## orthorhombic Ni2PtMn (Pmm2), (001) biaxial strain, ε_∥ = +2%, ε_⊥ = 0
DFT-PBEsol results
DOS within ~0.2 eV of E_F: 1.009 states/eV per atom
average electron speed at the Fermi level: 2.518 10⁵ m/s
spin polarisation near the Fermi level: -29.69 %
maximum local spin moment: 3.565 μ_B
energy relative to the unstrained structure: 11.90 meV per atom
average in-plane stress (tensile positive): 7.864 GPa

## tetragonal Al5CoW2 (P4/mmm)
LAK results
DOS within ~0.2 eV of E_F: 0.261 states/eV per atom
spin polarisation near the Fermi level: -63.12 %
maximum local spin moment: 1.840 μ_B